Simulation summary

When the step along [001] on the (110) surface of W (Im-3m) (unreconstructed, one layer high, from the vicinal (210) surface with terraces 6.7 Å wide) is calculated with LDA on rescaled PBEsol geometries (remark: the same calculation in r2SCAN+rVV10 missed its lab check), the formation energy per step-edge period is 953 meV and the step line energy is 303.2 meV/Å.

We ran HISS on B-for-Si substitution with extra H near the interface of a-SiO2 capping a-InGaZnO4 (model 2) (3.0 Å into the amorphous SiO2 from interface 1) (remark: one site in one model; includes a wider rearrangement of the stack; not checked against measurements) and found that its reaction energy of passivation with H2 as the atomic reservoir, EF at midgap of amorphous InGaZnO4 (negative if exothermic) is -2.84 eV.

When HCOOH* on CO-precovered Ru(0001), 9.8 CO nm⁻² (1.02 nm² cell) is calculated with rev-vdW-DF2 (remark: this method missed its lab check on clean surfaces), the adsorption energy E_ads (negative = bound) is -1.20 eV and the weakening of adsorption relative to the clean surface (positive if weaker) is -0.36 eV.

When an isolated Kr⁰–Pt⁰ atom pair (lowest electronic state found, relative to the separate atoms) is calculated with scalar-relativistic r2SCAN (remark: not checked against measurements; lacks spin-orbit coupling, which matters here), the pair potential V(r) at r = 1.1 Å is 143.5 eV, the pair potential V(r) at r = 1.2 Å is 90.57 eV, the pair potential V(r) at r = 1.3 Å is 57.48 eV, the pair potential V(r) at r = 1.4 Å is 36.38 eV, the pair potential V(r) at r = 1.5 Å is 22.76 eV and the pair potential V(r) at r = 1.6 Å is 13.94 eV.

We ran PBEsol + transition-state theory with r2SCAN vibrations on RhSi (P213, no. 198) (0.2 at.% excess Rh) (remark: the same calculation in r2SCAN missed its lab check on diffusion in compounds; a lower path may exist) and found that its diffusion activation energy Q of Rh for net transport, not tracer diffusion, at 300 °C is 1.11 eV, its log10 of the mass-transport (non-tracer) diffusion coefficient of Rh in cm²/s at 100 °C is -21.7, its log10 of the mass-transport (non-tracer) diffusion coefficient of Rh in cm²/s at 300 °C is -16.5 and its log10 of the mass-transport (non-tracer) diffusion coefficient of Rh in cm²/s at 400 °C is -15.0.

When the gas-phase dissociation Ru(EtCp)Et(CO)⁻ (rearranged) → Ru(EtCp)(CO) + C2H5⁻ is calculated with ωB97M-V//ωB97X-D3(BJ) (remark: not checked against measurements), the 0 K dissociation energy is 3.86 eV.

We ran PBEsol on the band of the rock of CH3 bonded to N (the 3rd highest in wavenumber of 4 such; one mode per cell) at the reacting site after the step N-H* + SiMe2(NMe2)2 → N-SiMe2(NMe2)* + HNMe2 on β-Si3N4(0001) with NH2 and NH coverages of 6.0 and 6.0 nm⁻² (1.5 nm² cell) (remark: not checked against measurements; the product may have lower forms) and found that its IR intensity per cell with the field normal to the surface is 0.0 km/mol.

When an O atom (neighbours Zn at 2.02 Å (which has 4 O), In at 2.20 Å (5 O), In at 2.26 Å (4 O), In at 2.28 Å (6 O); 2.2 Å from the defect) at an O vacancy (charge +1; the missing O was bonded to 3 In and 1 Ga; nearest metals In at 1.6 Å, Ga at 2.0 Å, In at 2.5 Å, In at 2.7 Å and Zn at 3.3 Å) in amorphous In-Ga-Zn oxide (In:Ga:Zn = 3:2:1) is calculated with LAK on r2SCAN geometries (remark: not checked against measurements; a learned potential made the glass; it may ionize in a larger cell; this form is never the stable one in HSE06), the isotropic hyperfine interaction constant of the ¹⁷O nucleus is -92.0 MHz, the ¹⁷O HFC tensor principal value of least magnitude is -89.0 MHz, the intermediate-magnitude principal value of the ¹⁷O hyperfine tensor is -89.0 MHz and the largest-magnitude principal value of the ¹⁷O hyperfine tensor is -99.0 MHz.